First-principles data

With r2SCAN, we obtain for Zn deposited on InAlAs2 (110) an interfacial energy per unit area (γ_int) of 0.655 J/m^2.
Calculations on Ir deposited on InAs (110) with r2SCAN yield an interfacial energy per unit area (γ_int) of 1.09 J/m^2.
With r2SCAN, we obtain for Cd on CdZnTe2(110) an interfacial energy per unit area (γ_int) of 0.487 J/m^2.
With r2SCAN, we obtain for AuGa2 deposited on AlGaSb2 (110) an interfacial energy per unit area (γ_int) of 0.511 J/m^2.
With r2SCAN, we obtain for HfSi2 deposited on InAlP2 (001) an interfacial energy per unit area (γ_int) of -0.369 J/m^2.
Calculations on Mo2C on Ga2AsP(001) with r2SCAN yield an interfacial energy per unit area (γ_int) of 1.79 J/m^2.
Calculations on LaSi deposited on AlSb (001) with r2SCAN yield an interfacial energy per unit area (γ_int) of -0.341 J/m^2.
With r2SCAN, we obtain for GdSi deposited on InP (110) an interfacial energy per unit area (γ_int) of -0.410 J/m^2.
Calculations on Pd deposited on CdSe (0001) with r2SCAN yield an interfacial energy per unit area (γ_int) of 0.341 J/m^2.
Calculations on ZrSi2 deposited on AlAs (001) with r2SCAN yield an interfacial energy per unit area (γ_int) of 0.0513 J/m^2.
With r2SCAN, we obtain for Ca deposited on GaP (100) an interfacial energy per unit area (γ_int) of -2.74 J/m^2.
With r2SCAN, we obtain for Os deposited on ZnS (110) an interfacial energy per unit area (γ_int) of 2.34 J/m^2.
Calculations on AuGa2 deposited on InAlAs2 (001) with r2SCAN yield an interfacial energy per unit area (γ_int) of 0.530 J/m^2.
With r2SCAN, we obtain for Gd3Si5 deposited on CdS (0001) an interfacial energy per unit area (γ_int) of -1.25 J/m^2.
Calculations on LaSi2 on Ga2AsP(001) with r2SCAN yield an interfacial energy per unit area (γ_int) of 0.145 J/m^2.
Calculations on Sr on Si(001) with r2SCAN yield an interfacial energy per unit area (γ_int) of -0.511 J/m^2.
Calculations on Er3Si5 deposited on Ge (100) with r2SCAN yield an interfacial energy per unit area (γ_int) of 0.113 J/m^2.
Calculations on Er3Si5 deposited on BAs (001) with r2SCAN yield an interfacial energy per unit area (γ_int) of 0.291 J/m^2.
With r2SCAN, we obtain for V3Si deposited on ZnTe (001) an interfacial energy per unit area (γ_int) of 1.44 J/m^2.
Calculations on Yb deposited on Cd2SeTe (001) with r2SCAN yield an interfacial energy per unit area (γ_int) of -3.45 J/m^2.
With r2SCAN, we obtain for VSi2 deposited on BAs (001) an interfacial energy per unit area (γ_int) of 1.58 J/m^2.
With r2SCAN, we obtain for Bi deposited on BeTe (110) an interfacial energy per unit area (γ_int) of 0.641 J/m^2.
With r2SCAN, we obtain for ZrC deposited on GaAs (110) an interfacial energy per unit area (γ_int) of 0.575 J/m^2.
With r2SCAN, we obtain for Sn deposited on In2AsP (001) an interfacial energy per unit area (γ_int) of 0.339 J/m^2.